{"compound": "GeC", "space_group": "P2/m", "system": "neutral Ge vacancy (site 1 of 2), 32-atom cell, Ge-rich", "method": "rVV10", "ΔE_f [eV]": 2.0}
{"compound": "Ga5 In3 S2 Se6", "space_group": "P3m1, #156", "system": "neutral sulfur-on-indium antisite defect (S_In) (site 1 of 3), 48 atoms per supercell, pure elements as reference", "method": "r2SCAN+D3(BJ)", "ΔE_f [eV]": 2.5}
{"compound": "Y8C4Bi", "space_group": "C2/m", "system": "neutral C vacancy (site 1 of 2), 26-atom cell, from the pure elements", "method": "HSE06", "remark": "doubtful: it includes the strain energy of another functional's geometry", "ΔE_f [eV]": 1.2}
{"compound": "As2 Au1 Ba1 Pt1", "space_group": "P4/nmm, #129", "system": "neutral nitrogen interstitial (N_i), 30 atoms per supercell, pure elements as reference", "method": "PET-OMat-S (machine-learned potential)", "ΔE_f [eV]": 1.7}
{"compound": "Sc8 Se1", "space_group": "P-62m, #189", "system": "neutral scandium-site vacancy (V_Sc) (13-fold site), selenium-rich, 27 atoms/cell", "method": "HSE06", "remark": "doubtful: it includes the strain energy of another functional's geometry", "ΔE_f [eV]": 1.8}
{"compound": "Cr1 Ir6 V1", "space_group": "P-6m2, #187", "system": "neutral iridium-site vacancy (v_Ir) (site 1 of 2), 24 atoms per supercell, pure elements as reference", "method": "optB86b-vdW", "remark": "doubtful: it includes the strain energy of another functional's geometry", "ΔE_f [eV]": 2.7}
{"compound": "Bi1 In2 Ni1 Pd1", "space_group": "P3m1, #156", "system": "neutral nickel interstitial (Ni_i), 30 atoms per supercell, pure elements as reference", "method": "HSE06", "remark": "doubtful: it includes the strain energy of another functional's geometry", "ΔE_f [eV]": 0.4}
{"compound": "Al1 As3 Ga5 Sb3", "space_group": "P3m1, #156", "system": "neutral arsenic-on-gallium antisite defect (As_Ga) (site 3 of 5), 48 atoms per supercell, pure elements as reference", "method": "PBEsol", "remark": "doubtful", "ΔE_f [eV]": 1.4}
{"compound": "Al3 Au1 Si2 Y3", "space_group": "P31m, #157", "system": "neutral silicon interstitial (Si_i), 27 atoms per supercell, pure elements as reference", "method": "r2SCAN+SOC", "remark": "doubtful: it includes the strain energy of another functional's geometry", "ΔE_f [eV]": 3.2}
{"compound": "K8 Na3 Tl13", "space_group": "R-3m, #166", "system": "neutral potassium interstitial (K_i), 24 atoms per supercell, pure elements as reference", "method": "PBEsol", "ΔE_f [eV]": 0.8}
{"compound": "Co1 Ir1 La1 Si2", "space_group": "I-4m2, #119", "system": "neutral cobalt-site vacancy (V_Co), 25 atoms per supercell, pure elements as reference", "method": "r2SCAN", "ΔE_f [eV]": 1.5}
{"compound": "NiMn2O4", "space_group": "Imma", "system": "neutral Ni vacancy, 28-atom cell, from the pure elements", "method": "MS1", "remark": "doubtful: it includes the strain energy of another functional's geometry", "ΔE_f [eV]": 2.2}
{"compound": "Ga6 N1 P5", "space_group": "P3m1, #156", "system": "neutral gallium-site vacancy (V_Ga) (site 3 of 6), 48 atoms per supercell, pure elements as reference", "method": "PET-OMat-S (machine-learned potential)", "ΔE_f [eV]": 4.0}
{"compound": "In6N2P3Sb", "space_group": "Pm", "system": "neutral In-on-P antisite (site 1 of 3), 24-atom cell, from the pure elements", "method": "PBEsol", "ΔE_f [eV]": 2.3}
{"compound": "Hg1 I2 Pb2 S2", "space_group": "C2/m, #12", "system": "neutral lead-site vacancy (V_Pb), 35 atoms per supercell, pure elements as reference", "method": "LDA", "remark": "doubtful: it includes the strain energy of another functional's geometry", "ΔE_f [eV]": 3.6}
{"compound": "Pd5SnSi", "space_group": "P4/mmm", "system": "neutral Si vacancy, 28-atom cell, from the pure elements", "method": "r2SCAN", "ΔE_f [eV]": 3.8}
{"compound": "Pt3Ag3Te8", "space_group": "R-3m", "system": "neutral Pt interstitial, 28-atom cell, from the pure elements", "method": "SevenNet-0 (machine-learned potential)", "ΔE_f [eV]": 0.2}
{"compound": "Ga1 Y3 Zn2", "space_group": "P4/mmm, #123", "system": "neutral oxygen interstitial (O_i), 24 atoms per supercell, pure elements as reference", "method": "PBEsol", "ΔE_f [eV]": -4.5}
{"compound": "Ga2 In4 S1 Se5", "space_group": "P3m1, #156", "system": "neutral indium-site vacancy (V_In) (site 3 of 4), 36 atoms per supercell, pure elements as reference", "method": "HSE06+D3(BJ)", "remark": "doubtful: it includes the strain energy of another functional's geometry", "ΔE_f [eV]": 3.1}
{"compound": "As7 Ga2 In5", "space_group": "P1, #1", "system": "neutral gallium-on-indium antisite defect (Ga_In) (site 5 of 5), 28 atoms per supercell, pure elements as reference", "method": "TM", "remark": "doubtful: it includes the strain energy of another functional's geometry", "ΔE_f [eV]": -0.1}
{"compound": "RhNiZn2", "space_group": "Fm-3m", "system": "neutral Rh vacancy, 32-atom cell, from the pure elements", "method": "PET-OMat-S (machine-learned potential)", "ΔE_f [eV]": 0.9}
{"compound": "Ba1 Si1 Sn1 Sr1 Zn2", "space_group": "P3m1, #156", "system": "neutral zinc interstitial (Zn_i), 24 atoms per supercell, pure elements as reference", "method": "r2SCAN+SOC", "remark": "doubtful: it includes the strain energy of another functional's geometry", "ΔE_f [eV]": 0.9}
{"compound": "Mn3 Ta1 V2", "space_group": "P4/mmm, #123", "system": "neutral tantalum-on-vanadium antisite defect (Ta_V), 24 atoms per supercell, pure elements as reference", "method": "PBEsol", "ΔE_f [eV]": 0.3}
{"compound": "Co1 In2 Sc3", "space_group": "P4/mmm, #123", "system": "neutral cobalt-site vacancy (V_Co), 24 atoms per supercell, pure elements as reference", "method": "r2SCAN", "ΔE_f [eV]": 1.5}
{"compound": "C1 Li1 O2", "space_group": "P21/c, #14", "system": "neutral carbon-site vacancy (V_C), 32 atoms per supercell, pure elements as reference", "method": "optB86b-vdW", "remark": "doubtful: it includes the strain energy of another functional's geometry", "ΔE_f [eV]": 3.5}
{"compound": "Pb4 Se3 Te1", "space_group": "C2/m, #12", "system": "neutral selenium-site vacancy (V_Se) (site 2 of 3), 32 atoms per supercell, pure elements as reference", "method": "MACE-MPA-0 (machine-learned potential)", "ΔE_f [eV]": 1.9}
{"compound": "Cu4 K1 S3", "space_group": "P4/mmm, #123", "system": "neutral potassium-site vacancy (V_K), 32 atoms per supercell, pure elements as reference", "method": "PBEsol", "ΔE_f [eV]": 2.4}
{"compound": "Cr1 La1 O8 P2", "space_group": "P-3, #147", "system": "neutral oxygen-site vacancy (V_O) (3-fold site), 36 atoms per supercell, pure elements as reference", "method": "optB88-vdW", "remark": "doubtful: it includes the strain energy of another functional's geometry", "ΔE_f [eV]": 4.2}
{"compound": "Hf1 N1 Ti3", "space_group": "Pmn21, #31", "system": "neutral hafnium interstitial (Hf_i), 30 atoms per supercell, pure elements as reference", "method": "r2SCAN", "ΔE_f [eV]": 3.4}
{"compound": "SrMo2Si2C", "space_group": "P4/mmm", "system": "neutral H interstitial, 24-atom cell, from the pure elements", "method": "HSE06", "remark": "doubtful: it includes the strain energy of another functional's geometry", "ΔE_f [eV]": 0.3}
{"compound": "Al1 Ga1 In2 P4", "space_group": "Pc, #7", "system": "neutral aluminum interstitial (Al_i), 32 atoms per supercell, pure elements as reference", "method": "optB88-vdW", "remark": "doubtful: it includes the strain energy of another functional's geometry", "ΔE_f [eV]": 2.8}
{"compound": "Cd1 Hg1 Se4 Zn2", "space_group": "Pm, #6", "system": "neutral selenium-site vacancy (V_Se) (next to 2 Cd, 1 Hg and 1 Zn), 32 atoms per supercell, pure elements as reference", "method": "r2SCAN+D4+SOC", "remark": "doubtful: it includes the strain energy of another functional's geometry", "ΔE_f [eV]": 1.8}